First-principles data

formula, space group, case, functional, remark, result
Ti4N (titanium nitride), "Cmmm, orthorhombic", -, r²SCAN+DMFT at 600 K with no U on the anions, -, "weight of the conductivity under 0.5 eV by DMFT, as a share of the bands' 93 %; daylight transmittance of a metal's 10 nm film by DMFT 22 %; solar absorptance of a flat surface by DMFT 45.2 %; absorption coefficient at 5000 nm by DMFT 22.6 per μm; reflectance at 5000 nm by DMFT 81 %; paramagnet's gap in DMFT's optics 0.0 eV"
Zr2Ti2N3 (zirconium titanium nitride), "C2/m, monoclinic", -, DFT-r2SCAN, -, net moment 0.0 μB per atom
telluronevskite (Bi3TeSe2), -, -, DFT-HSE06, -, density 7.73 g/cm³; energy above competing phases 8 meV/atom
Pr5Co2B6 (praseodymium cobalt boride), "R-3m, rhombohedral", -, anisotropic Eliashberg theory in r²SCAN, -, superconducting temperature by anisotropic Eliashberg theory in r2SCAN 0.0 K
Sr3MoN4 (strontium molybdenum nitride), "C2/c, monoclinic", -, DFT-HSE06, -, computed least direct gap 3.04 eV; density 4.60 g/cm³; energy above competing phases -67 meV/atom
DyFe2B2 (dysprosium iron boride), "I4/mmm, tetragonal", (105) surface, DFT-r2SCAN, -, surface energy 2.2 J/m²
CsGaS2-mC16, "C2/c, monoclinic", "temperature: 600, carriers: electrons, doping: 19", r²SCAN's bands with HSE06's correction to the gap (with spin-orbit coupling), -, computed band gap with spin-orbit coupling 4.29 eV
CaHg(CO3)2, "R-3, rhombohedral", -, "r²SCAN with independent particles and HSE06's gap, where absorption reaches 1 per μm", "by direct transitions alone, 0.87 eV above the indirect gap", photon energy at which absorption reaches 1 per μm 4.65 eV
CaSc2Te4 (calcium scandium telluride), "P2/m, monoclinic", -, DFT-HSE06, -, lattice thermal conductivity in HSE06 at 300 K in the best direction 4.83 W/(m K)
ZnSnSbAs, Cc, -, r²SCAN+rVV10, -, volume 28 Å³ per atom
Nb5Bi, P42/mmc, -, DFT-r2SCAN, -, energy of formation 0.0 eV per atom
alpha-Bi2O3, -, -, the Bethe-Salpeter equation (on r²SCAN's bands), -, binding energy of the lowest singlet exciton by the Bethe-Salpeter equation 0.205 eV; height of the lowest singlet exciton above the lowest triplet 83.1 meV; best-polarised oscillator strength of the first bright exciton 0.8 per nm³; total oscillator strength of the first bright exciton 0.26 per nm³; separation of the lowest singlet from the first that isn't dark 26 meV; height of the first bright exciton above the lowest singlet 26 meV
WGe2, Pnma, -, revTPSS, -, net moment 0.0 μB per atom
In2Ti5N3, R-3m, -, DFT-r2SCAN, -, "phonon-limited resistivity at 300 K along the best direction in r2SCAN, with any correction for spin-orbit coupling 54.18 μΩ cm"
Rb2W(O2)4, "R-3c, rhombohedral", -, r²SCANh, -, computed least direct gap 3.90 eV; computed band gap with spin-orbit coupling 3.89 eV; density 4.45 g/cm³; energy above competing phases 294 meV/atom
Ti3PbN, Cmcm, -, DFT-r2SCAN, -, net moment 0.0 μB per atom